First-principles data

Ga-site Re in IGZO (space group P2/m) (ordered cation arrangement, net magnetization 2 μB (q = +2), 3 μB (q = +1)) was studied in r2SCAN (remark: one charge would lose its carrier to a band; this method missed its lab check), where its transition level above valence band (+2/+1) equals 1.95 eV and its transition level below conduction band (+2/+1) equals -0.16 eV.

Within HSE06, a pair made of O in an interstitial position and H in an interstitial position in zinc-blende Si0.5Ge0.5 (an ordered alloy, charge 0, spin 1/2, about Cs symmetry, nucleus: Si with 1 H at 1.52 Å, 1 O at 1.63 Å and 2 Ge at 2.35 Å, 3.13 Å from the atom with the most spin) (remark: this charge is never the stable one; rough, as it's sensitive to the k-mesh; the isotropic part lacks core polarization) is found to have a principal ²⁹Si hyperfine value (smallest in size) of -9.17 MHz, a principal ²⁹Si hyperfine value (middle in size) of -9.61 MHz and a principal ²⁹Si hyperfine value (largest in size) of -15.5 MHz.

α-titanium aluminum carbide 312 (orientation-averaged, single crystal, diffuse surface scattering (p = 0)) was studied in PBEsol + a Boltzmann size-effect model (remark: not checked against measurements; its bulk resistivity comes from a calculation that missed its lab check), where its thin-film resistivity at 295 K (5 nm thick) equals 60.4 μΩ cm, its thin-film resistivity at 295 K (10 nm thick) equals 44.9 μΩ cm, its thin-film resistivity at 295 K (20 nm thick) equals 36.4 μΩ cm and its thin-film resistivity at 295 K (50 nm thick) equals 31.3 μΩ cm.

Within scalar-relativistic MP2, an isolated system of one neutral scandium atom and one neutral lutetium atom (lowest-energy state found, separate α and β spatial orbitals) (remark: unlike r2SCAN's) is found to have a net number of unpaired spins (1.1 Å apart) of 0.00, a net number of unpaired spins (1.6 Å apart) of 0.00, a net number of unpaired spins (1.8 Å apart) of 0.00, a net number of unpaired spins (2 Å apart) of 0.00 and a net number of unpaired spins (2.2 Å apart) of 0.00.

Within r2SCAN+rVV10, the reaction [C5H7O2]* + Mo(CO)6 → [C5H7O2]Mo(CO)5* + CO at a full inhibitor layer of acetylacetone (enol) (bound by Hacac → C5H7O2* + ½ H2; 2.7 per nm²) on bare (110) face of tungsten (1.48 nm² surface unit cell) (remark: not checked against measurements) is found to have a transition-state energy (relative to the separated reactants) of 1.69 eV, an activation barrier (from the adsorbed state) of 2.12 eV, a reaction energy (from the separated reactants to the adsorbed products) of 1.12 eV and a reaction energy (from the separated reactants to the separated products) of 1.13 eV.

The reaction Ru(PhEt)(Et-chd·H)* + H2 → Ru(Et-chd·H)(H2)* + PhEt (with further changes of bonds) on methylated amorphous SiO2 (a model of SiOCH), with 2.8 Si-CH3 and 1.4 OH per nm², carrying the product of O-H* + Ru(PhEt)(Et-chd) → O-Ru(PhEt)(Et-chd·H)* (at a gas pressure of 10 Pa, in a 1.45 nm² simulation cell) was studied in transition-state theory on r2SCAN+rVV10 (remark: not checked against measurements; a lower path may exist; a structure isn't fully relaxed; an unconfirmed saddle; one patch of a glass that a learned potential made; the saddle may be that of another motion; the slab may have a lower form; with estimated vibrations), where its Arrhenius activation energy of the reaction from the adsorbed state (250 °C) equals 1.10 eV, its log10 of the prefactor of the reaction from the adsorbed state in s⁻¹ (250 °C) equals 9.7, its log10 of the rate constant of the reaction from the adsorbed state in s⁻¹ (250 °C) equals -0.9 and its log10 of the reaction probability per collision (250 °C) equals -13.0.

A C atom (bonded to 3 H and C; one of 4 alike) of intact adsorbed SiH2(NEt2)2 on pristine C54 TiSi2(001) (at a coverage of 0.64/nm²) was studied in r2SCAN on r2SCAN+rVV10 geometries (remark: the thin slab distorts; the surface is metastable, as it has a lower form; partly dissociated, with a bond stretched by over 18%), where its Bader charge of C (ground state) equals 0.03 e, its Bader charge of C (with the core hole, counting its charge) equals -1.10 e, its adsorbate's gain of Bader electrons with the core hole (which overstates the charge transfer) equals 0.49 and its range of the initial-state C 1s shifts over the like atoms (highest less lowest) equals 0.13 eV.

(cyclopentadienyl)indium adsorbed on bare (110) face of molybdenum (1.12 nm² surface unit cell) was studied in rev-vdW-DF2//r2SCAN+rVV10 (remark: this method missed its lab check on desorption; the adsorbed molecule has a nearly broken bond), where its molecular adsorption energy (negative if bound) equals -2.35 eV.